{"formula": "Ag3Cu2PdSn2", "sg": "Pm", "xc": "DFT (PBEsol)", "D(E) averaged from about 0.2 eV below to about 0.2 eV above EF [states/eV per atom]": 0.310}